Calculated properties

Formula & Symmetry & Functional & Onset of direct absorption at 1 per μm [eV] & Calculated onset above band gap [eV] & Onset of direct absorption at 10 per μm [eV] & Direct absorption at 589 nm [per μm] & Efficiency of an ideal solar cell 0.5 μm thick by direct absorption [%] \\
\hline
NiCdLi$_2$F$_6$ & R3 & r²SCAN+U shifted to the HSE06 gap & 6.31 & 0.78 & 7.43 & 0.00 & 0.0 \\
SrCs$_2$P$_2$O$_7$ & C2/c & r²SCAN shifted to the HSE06 gap & 7.62 & 0.88 & 8.21 & 0.00 & 0.0 \\
C$_{12}$H$_9$Cl$_4$NO$_2$ & P$\bar{1}$ & r²SCAN+rVV10 shifted to the HSE06 gap & 3.62 & 0.10 & 3.81 & 0.00 & 0.7 \\
AlGaNa$_2$S$_4$ & I$\bar{4}$ & r²SCAN shifted to the HSE06 gap & 4.39 & 0.11 & 5.02 & 0.00 & 0.0 \\